formula & space group & theory & ħω_p (intraband, unscreened) [eV] & minimum unscreened ħω_p over polarizations [eV] & energy of the lowest plasmon mode [eV] & −Re(ε)/Im(ε) at a wavelength of 633 nm & solar absorptance α$_{s}$ (opaque) [%] & visible transmittance T$_{vis}$ at a film thickness of 10 nm [%] \\
\hline
Ba3Mg4In2 & C2/m & r2SCAN & 2.43 & 2.37 & 9.55 & 0.41 & 42 & 38 \\